Calculations on a neutral Te vacancy (V_{Te}) (site 1 of 6) in BiSb3Te6 (Cm) (30-atom cell, from the pure elements) with PBE+D3(BJ) yield a formation energy E_f of 1.58 eV.
Calculations on a neutral Al vacancy (V_{Al}) (site 3 of 3) in Zn2InAl3O8 (zinc indium aluminum oxide) (P1) (28-atom cell, from the pure elements) with PBEsol yield a formation energy E_f of 11.49 eV.
Calculations on a neutral Ga vacancy (V_{Ga}) (site 1 of 3) in InGaN2 (indium gallium nitride) (P3m1) (36-atom cell, from the pure elements) with SevenNet-l3i5 (machine-learned potential) yield a formation energy E_f of 6.60 eV.
Calculations on a neutral Al vacancy (V_{Al}) in AlIn2P2As (Imm2) (30-atom cell, from the pure elements) with r²SCAN yield a formation energy E_f of 5.10 eV.
With PBEsol, we obtain for a neutral Ga-on-In antisite (Ga_{In}) in InGa2AlO6 (indium gallium aluminum oxide) (R3) (40-atom cell, from the pure elements) a formation energy E_f of -0.72 eV.
With r²SCAN+SOC, we obtain for a neutral Ni vacancy in B2 NiGa (Pm-3m) (32-atom cell, Ga-rich) a formation energy E_f of -0.35 eV.
With PET-MAD-S 1.6 (machine-learned potential), we obtain for a neutral P-on-Al antisite (P_{Al}) (next to 3 N) in Al3N2P (P3m1) (24-atom cell, from the pure elements) a formation energy E_f of 5.03 eV.
With r²SCAN, we obtain for the neutral Hf self-interstitial (Hf_{i}) in HZO (I4_1/a) (24-atom cell, from the pure elements) (remark: doubtful) a formation energy E_f of 3.55 eV.
With PBE+D3(BJ), we obtain for a neutral S vacancy (V_{S}) (next to 3 Hf) in SnHfS2Se2 (P3m1) (24-atom cell, from the pure elements) a formation energy E_f of 4.34 eV.
Calculations on a neutral Se vacancy (V_{Se}) in Zn3S2Se (R3m) (24-atom cell, from the pure elements) with PBE (remark: doubtful: it includes the strain energy of another functional's geometry) yield a formation energy E_f of 2.82 eV.
Calculations on a neutral N vacancy (V_{N}) (next to 1 Si) in Zr3Si3N8 (R3) (28-atom cell, from the pure elements) with PBEsol yield a formation energy E_f of 3.28 eV.
Calculations on a neutral Ge-on-Si antisite (Ge_{Si}) (site 3 of 3) in Ge3Si5 (C2/c) (32-atom cell, Si-rich) with PBE yield a formation energy E_f of -0.03 eV.